Simulation summary

formula, space group, system, method, remark, result
AuSn8Sb, C222, -, r2SCAN+rVV10, -, density of states within about 0.2 eV of the Fermi energy 0.469 states/eV per atom
tetragonal MgCu₂ intermetallic, #139, +3% uniaxial deformation along [100], WC, -, density of states within about 0.2 eV of the Fermi energy 0.309 states/eV per atom; average vF 10.61 10⁵ m/s; tension-positive uniaxial stress 0.313 GPa
orthorhombic MoPt₂ intermetallic, #71, under +4.5% shear between [001] and [010], DFT-PBEsol, -, density of states within about 0.2 eV of the Fermi energy 0.601 states/eV per atom; average vF 5.385 10⁵ m/s; total energy per atom referenced to zero strain 19.32 meV per atom; τ 9.165 GPa
tetragonal TiWRu₂ intermetallic, #123, -, DFT (r2SCAN), -, density of states within about 0.2 eV of the Fermi energy 0.647 states/eV per atom; average vF 4.904 10⁵ m/s
trigonal Hf₃Se₄Te₂, #156, -, DFT (LDA), -, density of states within about 0.2 eV of the Fermi energy 0.215 states/eV per atom
rhombohedral PdCoAl₄ intermetallic, #166, external pressure of 10 GPa, DFT (r2SCAN), -, density of states within about 0.2 eV of the Fermi energy 0.424 states/eV per atom
monoclinic cadmium chromium silicide CdCrSi, #5, -, DFT-PBEsol, -, density of states within about 0.2 eV of the Fermi energy 0.686 states/eV per atom; degree of spin polarisation around EF -13.21 %; largest atomic spin magnetic moment 0.727 μ_B
Ba3Mg2Bi3, P-4m2, at 6 GPa, DFT-PBE, "doubtful: the average over energy may be far from the value at the Fermi level itself, and can even change the other way", density of states within about 0.2 eV of the Fermi energy 0.381 states/eV per atom
bcc Ta, -, -, DFT-PBE, -, density of states within about 0.2 eV of the Fermi energy 1.354 states/eV per atom; average vF 5.873 10⁵ m/s
rhombohedral tin zirconium sulfide SnZrS₂, #166, -, DFT (LDA), -, density of states within about 0.2 eV of the Fermi energy 0.548 states/eV per atom; average vF 5.654 10⁵ m/s
rhombohedral NiCoSi₂Sb₂, #160, -, DFT-PBE, -, density of states within about 0.2 eV of the Fermi energy 0.504 states/eV per atom
monoclinic palladium tungsten selenide PdWSe₄, #10, -, vdW-DF-cx, -, density of states within about 0.2 eV of the Fermi energy 0.586 states/eV per atom
cubic NaSbP₂, #227, -, DFT (LDA), -, density of states within about 0.2 eV of the Fermi energy 0.893 states/eV per atom
cubic Zn₄Se₃S, #221, -, optB88-vdW, -, density of states within about 0.2 eV of the Fermi energy 0.213 states/eV per atom; arithmetic mean of the Voigt and Reuss shear moduli 41.39 GPa; polycrystalline Young's modulus (Hill) 105.0 GPa; elastic stiffness constant C11 135.2 GPa; elastic stiffness constant C12 45.54 GPa; elastic stiffness constant C44 39.23 GPa
tetragonal ZrGeSb, #129, under +4.5% shear between [100] and [001], DFT-PBE, -, density of states within about 0.2 eV of the Fermi energy 0.370 states/eV per atom; total energy per atom referenced to zero strain 9.701 meV per atom; τ 3.195 GPa
orthorhombic titanium silicide TiSi, #65, "-2.4% uniaxial deformation along [001], cell otherwise fixed", DFT (r2SCAN), -, density of states within about 0.2 eV of the Fermi energy 0.545 states/eV per atom
cubic perovskite NbSrO₃, -, "biaxial ε∥ = -1.5%, (001) plane", DFT-PBE, -, density of states within about 0.2 eV of the Fermi energy 0.242 states/eV per atom; total energy per atom referenced to zero strain 7.030 meV per atom; average of the two in-plane principal stresses (tension taken as positive) -5.837 GPa
trigonal manganese platinum gold antimonide Mn₃PtAu₂Sb₃, #156, fixed Mn₃PtNi₂Sb₃ cell, DFT (r2SCAN), -, density of states within about 0.2 eV of the Fermi energy 0.242 states/eV per atom; degree of spin polarisation around EF 9.11 %; largest atomic spin magnetic moment 4.079 μ_B
C11b WSi₂, -, "+2% uniaxial deformation along [001], cell otherwise fixed", DFT-PBE, -, density of states within about 0.2 eV of the Fermi energy 0.104 states/eV per atom
hexagonal tin antimonide SnSb, #191, external pressure of 6 GPa, DFT (LDA), -, density of states within about 0.2 eV of the Fermi energy 0.458 states/eV per atom; average vF 14.58 10⁵ m/s
orthorhombic Nb₂Ta₂AsP₃, #25, -, DFT-PBEsol, "doubtful: the k-mesh, or the interpolation on it, may be too coarse", density of states within about 0.2 eV of the Fermi energy 0.117 states/eV per atom
tetragonal copper selenide CuSe, #129, -1.5% uniaxial deformation along [100], PBE+D3(BJ)+SOC, -, density of states within about 0.2 eV of the Fermi energy 0.671 states/eV per atom; average vF 4.662 10⁵ m/s
Ta2MoCN2, Amm2, +2.4% shear strain between [001] and [100], DFT (r2SCAN), -, density of states within about 0.2 eV of the Fermi energy 0.166 states/eV per atom; total energy per atom referenced to zero strain 3.659 meV per atom; τ 4.272 GPa
orthorhombic MnFe₂Pd₃ intermetallic, #47, fixed MnFe₂Ni₃ cell, DFT (r2SCAN), -, density of states within about 0.2 eV of the Fermi energy 0.537 states/eV per atom; degree of spin polarisation around EF -28.93 %; largest atomic spin magnetic moment 3.311 μ_B
hexagonal SiC, #194, -, DFT-PBE, -, density of states within about 0.2 eV of the Fermi energy 0.114 states/eV per atom
tetragonal tungsten molybdenum oxide WMoO₆, #123, -, DFT-PBEsol, doubtful, density of states within about 0.2 eV of the Fermi energy 0.089 states/eV per atom
α-Cr, -, external pressure of 9 GPa, DFT (LDA), -, density of states within about 0.2 eV of the Fermi energy 0.673 states/eV per atom; average vF 5.762 10⁵ m/s; directionally averaged bare plasma frequency 7.971 eV; directionally averaged resistivity–mean free path product 5.171 10⁻¹⁶ Ω m²
NiCu2Al, P2/m, +2.4% biaxial strain in the (010) plane, DFT (LDA), -, density of states within about 0.2 eV of the Fermi energy 0.424 states/eV per atom; average vF 5.523 10⁵ m/s; total energy per atom referenced to zero strain 9.806 meV per atom; average of the two in-plane principal stresses (tension taken as positive) 5.786 GPa
orthorhombic barium iron vanadium oxide Ba₂FeVO₆, #25, -, DFT (LDA), -, density of states within about 0.2 eV of the Fermi energy 0.274 states/eV per atom; degree of spin polarisation around EF -39.84 %; largest atomic spin magnetic moment 3.190 μ_B
Bi2WTe6, R-3, at 1.5 GPa, LAK, -, density of states within about 0.2 eV of the Fermi energy 0.479 states/eV per atom
Ga4Se3Te3, P2/m, -, PBE+D3(BJ), -, density of states within about 0.2 eV of the Fermi energy 0.305 states/eV per atom
orthorhombic Pt₂GeSi, #31, "+1.5% uniaxial deformation along [010], cell otherwise fixed", DFT-PBE, -, density of states within about 0.2 eV of the Fermi energy 0.236 states/eV per atom